Simulation summary

When TiSb2O6F2 in P-3, No. 147 is calculated with MS1, the computed band gap is 3.3 eV.